DFT results

crystal & symmetry & lab value & functional & remark & electrical resistivity at 300 K [uOhm cm] \\
\hline
orthorhombic WMoRu₅Ag & Amm2 & - & PBEsol & - & 28.9 \\
Ti4WRu & P4/mmm & - & r2SCAN & doubtful & 95.7 \\
MgZnSn & F-43m & - & PBEsol & - & 13.0 \\
tetragonal WNi₂Ag & P4/mmm & - & r2SCAN & - & 11.3 \\
tetragonal SrMgPdSi₂ & I4̄m2 & - & PBEsol & - & 14.8 \\
monoclinic V₄C₃ & C2/m & - & PBEsol & - & 21.0 \\
orthorhombic Ta₃Al₅ & Fmm2 & - & r2SCAN & - & 83.9 \\
orthorhombic TaGeSi & F222 & TaGeSi (P6222): resistivity 60 μΩ cm (298 K) & PBEsol & - & 31.7 \\